DFT results

crystal & space group & case & functional & remark & result \\
\hline
amorphous HfO$_{2}$ bearing 6.7 OH groups per square nanometer & - & Cl atom (in Cl5Si2; bonded to Si; one of 5 alike) of reacted Si2Cl6 (split into Cl5Si2 (on O) and Cl (with no bond to the surface)), surface concentration Γ = 0.84 nm⁻² & r²SCAN ΔSCF on r²SCAN+rVV10 geometries & its lab check passed, but had no case like this; one small patch, and a learned potential made the glass; other products may be lower & Cl 2p3/2 XPS binding energy referred to the vacuum level of the surface before adsorption and calibrated to a single measured peak 204.75 eV \\
the gas-phase reaction Si(CH3)3(OCH3) + cyclo[NHSiH2NHSiH2] → Si(CH3)3(NHSiH2NHSiH2OCH3) & - & second reactant: a molecular model of a silazane ring of two Si; surface modeled: silicon nitride & ωB97M-V//ωB97X-D3(BJ) & not checked against measurements; a structure keeps a stray imaginary mode & enthalpy of reaction at 298 K -106.1 kJ/mol; Gibbs free energy of the products relative to the reactants at 100 °C and 1 bar -47.2 kJ/mol; Gibbs free energy of the products relative to the reactants at 200 °C and 1 bar -30.1 kJ/mol; Gibbs free energy of the products relative to the reactants at 300 °C and 1 bar -12.9 kJ/mol; Gibbs free energy of the products relative to the reactants at 400 °C and 1 bar 4.3 kJ/mol \\
the gas-phase ion-pair formation e⁻ + AlH2(SiH3) → AlH(SiH3)⁺ + H⁻ + e⁻ & - & - & r²SCAN-D4//ωB97X-D3(BJ) & not checked against measurements & thermochemical threshold at 0 K 9.44 eV \\
cubic GaAs (gallium monoarsenide) & F$\bar{4}$3m, No. 216 & lithium interstitial at an intrinsic-type stacking fault with (111) fault plane, charge state +1, relative to its most stable bulk site on the lower-energy side of the polar fault & HSE06 on r²SCAN geometries (VASP) & not checked against measurements; a relaxation didn't converge; uncertain by about 0.005 eV from the potential step across the fault & relative defect energy ΔE at a site with 3 arsenic and 3 gallium neighbours, 1.6 Å from the fault mid-plane on the cation-face side -0.020 eV \\
reaction SnS$_{2}$(g) → SnS(g) + S(g) & - & - & PBE0-D3(BJ)//ωB97X-D3(BJ) & not checked against measurements & dissociation energy at 0 K 2.45 eV \\
gaseous furan & - & - & PBE0-D3(BJ)//ωB97X-D3(BJ) & - & IP_vert 8.89 eV; first adiabatic ionization energy 8.65 eV \\
[Co(H$_{3}$SiO$_{4}$)(H$_{2}$O)$_{5}$]2+ in water & - & octahedral, singlet, ligand bound by 1 O, protonated at O ×3; ligand, in any protonation state: silicate & B3LYP-D4/C-PCM with no outer waters & - & Co–O bond distance to the ligand 1.858 Å; shortest Co–O(water) distance 1.921 Å; largest Co–O$_{w}$ bond distance 1.954 Å \\
In$_{2}$O$_{3}$ in the amorphous state & - & In atom (bonded to 5 O; 3.44 Å from the defect) at interstitial H (charge +1; as a hydroxyl; nearest metals In at 2.5 Å, In at 2.6 Å, In at 2.9 Å, In at 3.1 Å and In at 3.3 Å) & r²SCAN & such values missed their lab check, which had only other elements; a learned potential made the glass; the structure isn't a minimum in HSE06 & quadrupole coupling constant C_Q of ¹¹⁵In 163 MHz; quadrupolar asymmetry 0.31 \\
CH$_{3}$CH$_{2}$CH* dissociation to CH$_{3}$CH$_{2}$C* + H* at the (0001) surface of cobalt & - & - & optB88-vdW//rev-vdW-DF2 & not checked against measurements & reaction energy with each species adsorbed separately -0.58 eV \\
monoclinic P21/c HfO$_{2}$ doped with 6.25% Si on the cation sites & - & in-plane cell vectors of the polar phase's (111) plane scaled by -2% biaxial strain, own orientation of lowest energy, one special quasi-random Hf$_{30}$Si$_{2}$O$_{64}$ cell & r²SCAN+rVV10 & the monoclinic phase is strongly distorted & effective CN of Si 4.9; average bond distance of Si to its bonded neighbors 1.741 Å; effective CN of Hf 6.3; average bond distance of Hf to its bonded neighbors 2.104 Å; effective CN of O 3.0; average bond distance of O to its bonded neighbors 2.064 Å \\
amorphous InGaZnO4 & - & O atom (bonded to 2 Ga and 1 Zn at 1.82 to 1.98 Å), defect-free, quenched sample 2 & r²SCAN & such values missed their lab check; a learned potential made the glass & C_Q (e²qQ/h) of ¹⁷O 4.69 MHz; quadrupolar asymmetry 0.86 \\
α-quartz silicon(IV) oxide & P3$_{2}$21, No. 154 & substitutional boron on the silicon site adjacent to substitutional boron on the silicon site, charge -1, spin 1/2, about C1 symmetry, nucleus: O with 1 B at 1.43 Å and 1 Si at 1.59 Å, 2.39 Å from the atom with the most spin & HSE06 & - & local p-channel spin population (PAW-sphere projection) 0.050 electrons \\